Calculated properties

A cobalt atom occupying a gallium lattice site (CoGa) in GaN (gallium(III) nitride) (charge +1, spin 5/2, about C3v symmetry, nucleus: Ga with 4 N at 1.94 to 1.95 Å, 4.51 Å from the atom with the most spin, mean of 3 alike) was studied in r²SCAN on HSE06 geometries (remark: the isotropic part lacks core polarization; in a test radical the isotropic part was over 25% off the all-electron value), where its ⁶⁹Ga isotropic hyperfine coupling equals -1.01 MHz and its dipolar hyperfine coupling T(⁶⁹Ga) (A∥ = A_iso + 2T) equals 0.17 MHz.